First-principles data

triclinic C₈H₁₀N₄O₅ in P-1, No. 2; hybrid DFT (HSE06); calculated band gap 4.14 eV
orthorhombic silver metaphosphate in Pnma, No. 62; DFT (r2SCAN); bulk over shear modulus 1.75; longitudinal sound speed 2.39 km/s; transverse sound speed 1.36 km/s; mean sound speed 1.51 km/s; Debye temperature 187 K; minimum lattice thermal conductivity 0.49 W/(m K)
cubic La₁₂InSi₆ in Im-3, No. 204; DFT (r2SCAN); permittivity at 633 nm (ε1) -1.5; permittivity at 633 nm (ε2) 22
Sc2NiCu6 in C2/m; DFT (r2SCAN); formation energy -0.15 eV per atom
orthorhombic NiBiSb in Pmn2₁, No. 31; DFT (r2SCAN); width of hyperbolic range 0.00 eV; mean interband ε2 from 800 to 2500 nm 37
tetragonal Mg₅Au₄Al₄ in I4/m, No. 87; DFT (r2SCAN) (remark: metallic, and in good metals electrons carry most of the heat); bulk over shear modulus 2.66; longitudinal sound speed 4.22 km/s; transverse sound speed 2.11 km/s; mean sound speed 2.37 km/s; Debye temperature 267 K; minimum lattice thermal conductivity 0.67 W/(m K)
V5CrGe2 in P-4m2; DFT (r2SCAN); mean Bader basin volume (V) 11.3 Å³; mean Bader basin volume (Cr) 12.7 Å³; mean Bader basin volume (Ge) 17.7 Å³
triclinic TaPd₇Pt₄ in P-1, No. 2; DFT (r2SCAN); field gradient Vzz (Ta) -13.8 ×10²¹ V/m²; field gradient's asymmetry (Ta) 0.80; quadrupole coupling size (Ta) 1056 MHz; highest NQR line (Ta) 211 MHz
trigonal Sc₃PdPt₂ in P-3m1, No. 164; DFT (r2SCAN); nearest neighbours (Sc–Pt) 2.81 Å; nearest neighbours (Sc–Pd) 2.85 Å
monoclinic SnNb₅Se₈ in C2/m, No. 12; DFT (r2SCAN); mean Bader charge (Sn) 0.73 e; mean Bader charge (Nb) 1.32 e; mean Bader charge (Se) -0.92 e
tetragonal La₂NiIrB₂N₂ in P-4m2, No. 115; DFT (r2SCAN); field gradient Vzz (La) -1.89 ×10²¹ V/m²; field gradient's asymmetry (La) 0.93; quadrupole coupling size (La) 9.41 MHz; highest NQR line (La) 1.83 MHz; field gradient Vzz (Ni) 3.20 ×10²¹ V/m²; field gradient's asymmetry (Ni) 0.00
monoclinic Ca₄AuAl in P2₁/m, No. 11; DFT (r2SCAN); resistivity times mean free path along worst axis 39.7 ×10⁻¹⁶ Ω m²